| compound | symmetry | system | method | remark | result |
|---|---|---|---|---|---|
| 2H-MoSe2 | P63/mmc | Ca substituting for Mo, 5.56% Ca | r2SCAN+D3(BJ) | doubtful: the moment doesn't fit the electron count, so bands are partly filled on this k-mesh | computed occupied-unoccupied gap 0.000 eV |
| YSc6N7 | Immm, orthorhombic | carbon incorporated on the nitrogen sublattice (CN) (site 2 of 4), x_C = 14.3% | hybrid DFT (HSE06) | - | computed occupied-unoccupied gap 0.000 eV |
| PbCdSnTe3 | P1, triclinic | neutral lead-on-tellurium antisite defect (PbTe) (next to 3 Cd, 2 Pb and 1 Sn), 36-site supercell | hybrid DFT (HSE06) | - | computed occupied-unoccupied gap 0.000 eV |
| MgB4 | Pnma | Ge substituting for Mg, 1 in 8 | DFT (LDA) | - | computed occupied-unoccupied gap 0.140 eV |
| ordered Si0.5Ge0.5 | R3, rhombohedral | arsenic incorporated on the germanium sublattice (AsGe) (next to 2 Ge and 2 Si), 1-in-16 replacement | DFT (r2SCAN) | - | computed occupied-unoccupied gap 0.000 eV |
| CdTe | - | iron incorporated on the cadmium sublattice (FeCd), 1-in-16 replacement | CAM-B3LYP | - | computed occupied-unoccupied gap 3.990 eV; net magnetic moment of the simulation cell (spin only) 4 μ_B; highest spin moment of any atom 3.505 μ_B |
| In4Ga2P3As3 | Pm, monoclinic | silicon incorporated on the gallium sublattice (SiGa) (next to 1 As and 3 P), 1-in-4 replacement | DFT-PBEsol | - | computed occupied-unoccupied gap 0.000 eV |
| In2Ga2P3As | Amm2, orthorhombic | neutral missing phosphorus atom (VP) (site 2 of 2), 32-site supercell | DFT-PBEsol | doubtful: the moment doesn't fit the electron count, so bands are partly filled on this k-mesh | computed occupied-unoccupied gap 0.000 eV |